Calculated properties

r2SCAN predicts that an O atom (bonded to 3 In; 3.25 Å from the defect) at an O vacancy holding two H (charge 0; as two H on metals; the missing O was bonded to 3 In and 1 Ga; nearest metals In at 2.1 Å, Ga at 2.2 Å, In at 2.4 Å, In at 2.4 Å and Ga at 3.7 Å) in a-InGaZnO (In:Ga:Zn = 3:2:1) (remark: such values missed their lab check; a learned potential made the glass) has a C_Q (e²qQ/h) of ¹⁷O of 4.71 MHz and an asymmetry parameter of the nuclear quadrupole interaction of 0.47.
detailed balance with unit sticking on optB88-vdW//rev-vdW-DF2 gives AlF on the Al-terminated (100) surface of NiAl (remark: the same calculation in rev-vdW-DF2 missed its lab check on binding energies) a lg(k<sub>des</sub>/s⁻¹) at T = 200 °C of -9.3, a lg(k<sub>des</sub>/s⁻¹) at T = 300 °C of -4.9 and a lg(k<sub>des</sub>/s⁻¹) at T = 400 °C of -1.9.
TASK gives a near-interface V_Si in the HfO<sub>2</sub>/SiO<sub>2</sub>/Si(110) gate stack (6.5 Å into the Si from interface 4, the lower (110) face of Si against SiO2, at a site bonded to 4 Si) (remark: one site in one model; a nearby site is lower; a lower state of another sort isn't counted; the same calculation in HSE06 missed its lab check) a defect level (0/-1) above E<sub>V</sub> of silicon of 0.54 eV and a defect level (-1/-2) above E<sub>V</sub> of silicon of 0.83 eV.
HSE06 gives the Li<sub>Ga</sub>–N<sub>O</sub> center in beta-Ga<sub>2</sub>O<sub>3</sub> (charge +1, spin 1, on the Ga site with 4 O at a mean 1.84 Å and the O site with 3 Ga at a mean 1.91 Å, about C1 symmetry, nucleus: O with 1 N at 1.27 Å, 1 Li at 1.92 Å and 1 Ga at 1.99 Å, 1.27 Å from the atom with the most spin) an isotropic part of the ¹⁷O hyperfine tensor of -23.5 MHz, an anisotropic ¹⁷O hyperfine coupling constant b (A∥ = a + 2b) of 18.3 MHz, a ¹⁷O nuclear quadrupole coupling e²Qq/h of -9.11 MHz, a nuclear quadrupole coupling asymmetry η of 0.37, a net unpaired spin inside the atomic Voronoi polyhedron of 0.398 electrons and a N<sub>s</sub>↑ − N<sub>s</sub>↓ in the atom's PAW sphere of 0.007 electrons.
r2SCAN gives F interstitial at the coincidence-site-lattice interface between Al<sub>3</sub>Sc(111) and N-terminated TaN(0001) with the WC structure (one impurity atom per 0.87 nm², near-coincidence match of 1:4 surface cells, in-plane rotation 0°, misfit accommodated by straining TaN -1.6% and -1.6%) (remark: not checked against measurements; an idealized interface, with no sites tried inside the TaN) an energy of the solute at its most stable segregation site minus that at an interstitial site in bulk Al<sub>3</sub>Sc of -1.13 eV.
LAK on r2SCAN geometries predicts that a Ga atom (bonded to 4 O at 1.83 to 1.89 Å) in amorphous oxide of Ga and Zn in the atomic ratio 5:1 (sample 8, generated by quenching, no defect introduced) (remark: such values missed their lab check; a learned potential made the glass) has a ⁷¹Ga quadrupole coupling C_Q (eQV_zz/h) of -7.9 MHz.
one-shot HSE06 on r2SCAN+rVV10 orbitals and geometries predicts that an isolated GeO<sub>2</sub>(110) slab of 4 cation planes built from the α-PbO<sub>2</sub>-like Pbcn phase (indexed with a = 4.3 Å, b = 5.3 Å, c = 4.8 Å, coverage of 3 H<sub>2</sub>O per 33 Å² on each surface) (remark: not checked against measurements; some molecules are loosely bound and turn easily; sensitive to the arrangement of H; the k-mesh can miss a band edge) has a mean IE of the two faces of 8.87 eV, a mean electron affinity of the two faces of 4.33 eV and a theoretical E<sub>g</sub> (counting any surface states) of 4.55 eV.
HSE06 ΔSCF on r2SCAN+rVV10 geometries gives a Cl atom (bonded to Si, and to Hf of the surface) of intact adsorbed Si2Cl6 on amorphous HfO2 with 6.7 OH per nm² (coverage 0.84 per nm²) (remark: not checked against measurements; one small patch, and a learned potential made the glass; at best metastable, as a reacted form is lower) a Cl 2p3/2 binding energy shift relative to Cl bonded to Si in gas-phase Si<sub>2</sub>Cl<sub>6</sub> of -3.58 eV.
r2SCAN predicts that interstitial-type O defect near the interface of a monoclinic HfO<sub>2</sub>(001) layer on non-crystalline SiO<sub>2</sub> (0.1 Å from interface 1 on the monoclinic HfO<sub>2</sub> side, bound to 1 O in charge state +2 and 2 Si in charge state -2) (remark: one site in one model; a metastable level in HSE06; includes a wider rearrangement of the stack; the defect moves or rebonds away from this site; not converged with the cell's size; its depth differs with its charge; the same calculation in HSE06 missed its lab check) has a Fermi level above the monoclinic HfO<sub>2</sub> VBM at which charge states +2 and +1 have equal formation energy of 1.86 eV, a Fermi level above the monoclinic HfO<sub>2</sub> VBM at which charge states +1 and 0 have equal formation energy of 0.40 eV and a Fermi level above the monoclinic HfO<sub>2</sub> VBM at which charge states 0 and -1 have equal formation energy of 1.13 eV.
rev-vdW-DF2 predicts that the reaction Cu(P(CH3)3)(acac)* → Cu(P(CH3)3)* + acac* on Al-terminated θ-CuAl2(001) precovered with 21.9 Cu per nm² (1.83 nm² cell, acac: acetylacetonate) (remark: the saddle has no imaginary mode on a rigid slab; the surface itself rearranges; counts from the reactant's rearranged layer; the layer is metastable) has a TS Cu···O distance (bond cleavage) of 2.36 angstrom, a net Bader charge of the adsorbate at the transition state of -0.28 e and a ZPE correction to the forward barrier of -0.02 eV.
transition-state theory on RPBE gives a single Ti adatom at an A step (with a square microfacet) of Co(0001) (remark: the same calculation in r2SCAN+rVV10 missed its lab check on barriers; the prefactor is assumed, and may be tenfold off) a push-out rate per path for descending the step at 25 °C of 1.2e+07 s⁻¹, a push-out rate per path for descending the step at 100 °C of 1.4e+08 s⁻¹, a push-out rate per path for descending the step at 250 °C of 2.4e+09 s⁻¹ and a push-out rate per path for descending the step at 400 °C of 1.1e+10 s⁻¹.
rev-vdW-DF2 gives an ordered monolayer of the carboxylic acid C7H6O2 (R-COOH → RCOO* + H*, R = phenyl, H* on a surface anion) on pristine (10-10) surface of wurtzite ZnO (remark: this kind of calculation missed its lab check) a packing density with the lowest energy per molecule among 2.39, 2.98 and 3.98 of 2.98 molecules/nm².
optB88-vdW//rev-vdW-DF2 gives the reaction AlH3(N(CH3)3)* → AlH2(N(CH3)3)* + H* on Al/Ir-terminated IrAl(110) precovered with 15.6 Ir per nm² (A = 1.02 nm²) (remark: the same calculation in rev-vdW-DF2 missed its lab check on clean surfaces' barriers; a bond is so stretched that an adsorbate may be little more than its pieces; an adsorbed state may be short-lived; it may split as it lands) an intrinsic activation energy of the surface step, from the adsorbed reactant of 0.09 eV.
ωB97M-V//ωB97X-D3(BJ) gives the formation of RhH(SiH<sub>3</sub>)<sub>2</sub>(CO)<sub>3</sub> from RhH(CO)<sub>3</sub> and Si<sub>2</sub>H<sub>6</sub> by gas-phase oxidative addition (remark: this method missed its lab check on transition metals' reaction enthalpies) an enthalpy of reaction at 298 K of -108.6 kJ/mol, a reaction Gibbs energy Δ<sub>r</sub>G at 100 °C and 1 bar of -44.1 kJ/mol, a reaction Gibbs energy Δ<sub>r</sub>G at 200 °C and 1 bar of -26.2 kJ/mol, a reaction Gibbs energy Δ<sub>r</sub>G at 300 °C and 1 bar of -8.4 kJ/mol and a reaction Gibbs energy Δ<sub>r</sub>G at 400 °C and 1 bar of 9.3 kJ/mol.
PBEsol on r2SCAN geometries predicts that vacancy-mediated gold diffusion in hexagonal NbN (P-6m2) (on the N sublattice, in a pair with one N vacancy) (remark: not checked against measurements; activation energies built on it missed their lab check) has a migration energy in the (001) plane of 3.27 eV, an upper-bound activation energy for migration in three dimensions of 4.24 eV and a highest saddle-point energy for solute jumps, relative to the most stable solute–vacancy pair of 1.53 eV.
TASK gives Ga replacing As near the interface between a HfO<sub>2</sub> overlayer and GaAs(110) (interface 1 (HfO<sub>2</sub> on the upper (110) face of GaAs), 1.1 Å into GaAs, bonded to 3 Ga + 1 Hf) (remark: one site in one model; not converged with the cell's size; the same calculation in HSE06 missed its lab check) a spacing of the (q/q−1) and (q+1/q) charge transition levels, U_eff = ε(q/q−1) − ε(q+1/q), at q = 0 of 1.38 eV and a spacing of the (q/q−1) and (q+1/q) charge transition levels, U_eff = ε(q/q−1) − ε(q+1/q), at q = -1 of 0.04 eV.
rev-vdW-DF2 predicts that an ordered monolayer of the thiol C8H18S (R-SH → RS* + ½ H2, R = octyl) on bare tetragonal W2N(001), of the β-Mo2N type (5.46 molecules per nm², 1 per cell) (remark: this kind of calculation missed its lab check) has a SAM thickness (uncoated surface's top atom to molecules' top atom, H atoms excluded) of 11.3 angstrom.
r2SCAN predicts that Pt on Al's site in wurtzite AlN (P63mc) (net spin 2 μB at charge -1 and 1 μB at charge -2) (remark: such energies were too low in their lab check) has a vertical transition energy for radiative electron capture, initial charge state -1 of 1.06 eV, a vertical photoionisation energy for electron release from charge state -2 of 2.69 eV, a vertical photoluminescence energy for hole capture at charge -2 of 2.21 eV and a vertical photoionisation energy for hole release from charge state -1 of 3.84 eV.
harmonic transition-state theory on RPBE//rev-vdW-DF2 predicts that the reaction Ti(N(CH3)2)2Cl2* → Ti(CH3NCH2)(N(CH3)2)Cl2* + H* on Al-terminated γ-TiAl(110) precovered with 7.3 Cl per nm² (A = 1.37 nm²) (remark: the layer has a lower arrangement that the search missed; the barrier may be too high, as the path starts above the reactants' lowest state; the surface itself rearranges; counts from the reactant's rearranged layer; the top may be too high, as its layer is in a higher form than the reactant's; the search may have missed a lower arrangement of the layer; may include a further rebuilding of the surface; the layer is metastable; the barrier may be too low, as DFT didn't follow the whole path; any barrier to entering the layer is left out; may be too fast, as any rise to the separated fragments isn't counted) has a log10 of the reactive sticking coefficient at 300 °C, neglecting site blocking by the layer of -33.8.
LAK on r2SCAN geometries predicts that an In atom (bonded to 4 O and 1 H; to 5 O without the defect; 1.77 Å from the defect) at interstitial H (charge -1; as H on metal; nearest metals Ga at 1.7 Å, In at 1.8 Å, Zn at 3.0 Å, In at 3.0 Å and Zn at 3.1 Å) in a-InGaZnO (In:Ga:Zn = 2:1:2) (remark: such values missed their lab check, which had only other elements; a learned potential made the glass; usually not the lowest form at this charge; includes a lasting rearrangement of the glass) has a C_Q(¹¹⁵In) of 305 MHz.
HSE06-D3//r2SCAN+rVV10 gives NO adsorbate on a fluorinated anatase TiO<sub>2</sub>(101) slab with 5.2 nm⁻² terminal F and 5.2 nm⁻² bridging F (molecular adsorbate, areal density 0.86 nm⁻²) (remark: not checked against measurements; the program warned about an electronic state; the gap nearly closes, so it's sensitive to the cell and method) an adsorption energy (negative if bound) of -0.15 eV.
LAK with a full core hole on r2SCAN geometries gives an O atom (neighbours Ga at 1.88 Å (which has 4 O), Ga at 1.92 Å (4 O), Zn at 2.05 Å (4 O), Zn at 2.11 Å (4 O)) in amorphous oxide of Ga and Zn in the atomic ratio 2:1 (defect-free quenched configuration #6, spectral broadening 1 eV, measured ZnO peak used as the energy calibration standard) (remark: not checked against measurements; a learned potential made the glass) an O K-edge absorption cross section at the 1st of 2 peaks of 1.15 Mb and a maximum cross-section σ<sub>max</sub> of O K-edge absorption peak 2 of 2 of 1.11 Mb.
LDA on r2SCAN+rVV10 geometries gives wurtzite AlN(0001) sandwiched between short-circuited Ru(0001) electrodes (8 cation planes thick, hcp Ru strained to fit the film, abrupt single-domain model, with 1/3 N added for each outermost cation at its top interface, polarized away from the top interface) (remark: not checked against measurements; includes any change in the interface's reconstruction) a formation energy with respect to the stoichiometric interface and N<sub>2</sub> at 0 K, without corrections of 0.16 eV per N added.
HSE06 gives the N<sub>O</sub>–V<sub>In</sub> center in cubic In<sub>2</sub>O<sub>3</sub> (charge +1, spin 1/2, on the In site with 6 O at a mean 2.19 Å, about C1 symmetry, nucleus: O with 1 N at 1.36 Å and 2 In at 2.30 to 2.33 Å, 1.36 Å from the atom with the most spin, mean of 2 alike) (remark: this charge is never the stable one) an isotropic part of the ¹⁷O hyperfine tensor of -13.9 MHz, an anisotropic ¹⁷O hyperfine coupling constant b (A∥ = a + 2b) of -21.6 MHz, a ¹⁷O nuclear quadrupole coupling e²Qq/h of -11.1 MHz, a nuclear quadrupole coupling asymmetry η of 0.43, a net unpaired spin inside the atomic Voronoi polyhedron of 0.117 electrons and a N<sub>s</sub>↑ − N<sub>s</sub>↓ in the atom's PAW sphere of 0.002 electrons.
HSE06 gives one Cl atom replacing one O atom in amorphous Ga-Zn oxide (Ga:Zn atomic ratio 1:1) (avg. over sites) (remark: a learned potential made the glass; not checked against measurements) a reaction energy for filling the oxygen vacancy with ½Cl<sub>2</sub> (charge state 0 → +1, Fermi level at the CBM, negative if favorable) of -1.44 eV and a reaction energy for filling the oxygen vacancy with ½Cl<sub>2</sub> (charge state +2 → +1, Fermi level at the CBM, negative if favorable) of -2.74 eV.
r2SCAN+rVV10 predicts that Si(OEt)4 adsorbed on Si(111), with one Cl on each top Si atom (molecular adsorbate, areal density 0.87 nm⁻²) has a shortest non-bonded adsorbate O to surface Cl distance of 3.22 angstrom.
harmonic transition-state theory on r2SCAN+rVV10//rev-vdW-DF2 gives the reaction Ru(cymene)(tmm)* → Ru(cymene)* + tmm* on Ru(0001) precovered with 10.1 H per nm² (1.59 nm² cell, cymene: p-cymene, tmm: trimethylenemethane) (remark: the same calculation in rev-vdW-DF2 missed its lab check on clean surfaces' barriers; the search may have missed a lower arrangement of the layer; the path may rise further; only an estimate, as no saddle converged; may be too fast, as any rise to the separated fragments isn't counted) a lg(k<sub>fwd</sub>/s⁻¹) at 200 °C of 9.6, a lg(k<sub>fwd</sub>/s⁻¹) at 300 °C of 10.2 and a lg(k<sub>fwd</sub>/s⁻¹) at 400 °C of 10.6.
r2SCAN on PBEsol geometries gives Pt on Nb's site at the 1/2⟨111⟩ screw dislocation in cubic Nb (Im-3m) (b = 1/2⟨111⟩, ξ ∥ ⟨111⟩, defect repeated periodically every 8.5 Å along the line) (remark: this method missed its lab check in other metals; only the best place tried, as it's hardly bound or is repelled) a dislocation binding energy E<sub>b</sub> (E<sub>b</sub> > 0 means attraction) of -0.08 eV.
r2SCAN predicts that S migration by the interstitial mechanism in Mo2C (Pbcn) (at rest S takes a site of C and pushes that atom out, at the highest saddle for diffusion in three dimensions, S next to 6 Mo and 1 C, host C displaced off the lattice sites) has an energy quantum of the softest of the three localised sulfur vibrations with the host held fixed of 41 meV, an intermediate ħω of the three localized S modes in a rigid host lattice of 52 meV and a vibrational quantum hν of S in a rigid host (stiffest of three modes) of 58 meV.
rev-vdW-DF2 predicts that an acetylacetonate (acac) adlayer on Al/Ru-terminated RuAl(110) (1.01 nm² cell, acac: acetylacetonate) (remark: the surface itself rearranges) has a surface work function at 4.9 adsorbates/nm² of 4.47 eV and a mean atoms-in-molecules (Bader) net charge per adsorbate at 4.9 per square nanometre of -1.04 e.
optB88-vdW//rev-vdW-DF2 predicts that the reaction Ir(C2H4)2Cp(g) + 9/8 NH3(g) → Ir(s) + 7/8 CpH(g) + 7/4 C2H4(g) + 9/8 HCN(g) + 3/2 H2(g) (remark: this method missed its lab check, putting depositions too far uphill) has a reaction energy without zero-point or thermal corrections of 2.01 eV, a thermodynamic driving force as ΔG of reaction at 200 °C, each gas at 1 bar of -0.68 eV, a thermodynamic driving force as ΔG of reaction at 300 °C, each gas at 1 bar of -1.14 eV and a thermodynamic driving force as ΔG of reaction at 400 °C, each gas at 1 bar of -1.60 eV.
LAK on r2SCAN geometries predicts that a Ga atom (bonded to 5 O; 3.68 Å from the defect) at an O vacancy holding one H (charge -1; as H on metal; the missing O was bonded to 1 In and 2 Ga; nearest metals Ga at 1.7 Å, In at 1.9 Å, Ga at 2.1 Å, Ga at 3.1 Å and Ga at 3.6 Å) in amorphous oxide of In and Ga in the atomic ratio 1:5 (remark: such values missed their lab check; a learned potential made the glass; metals trap two of the electrons, and in HSE06 such forms are almost never as stable as charge +1) has a ⁷¹Ga quadrupole coupling C_Q (eQV_zz/h) of -12.4 MHz.